When triclinic BaP$_8$ (barium phosphide) in #2 is calculated with r2SCAN, the modulus of rigidity is 29 GPa and the modulus of elasticity is 70 GPa.
When tetragonal LuNi$_4$As$_2$ (lutetium nickel arsenide) in #136 is calculated with r2SCAN, the modulus of rigidity is 68 GPa and the modulus of elasticity is 179 GPa.
When Cs2Al2Sb2O7 in P-3m1 is calculated with r2SCAN, the modulus of rigidity is 24 GPa and the modulus of elasticity is 62 GPa.
We ran r2SCAN on cubic ThMg$_2$ intermetallic in #227 and found that its modulus of rigidity is 21 GPa and its modulus of elasticity is 55 GPa.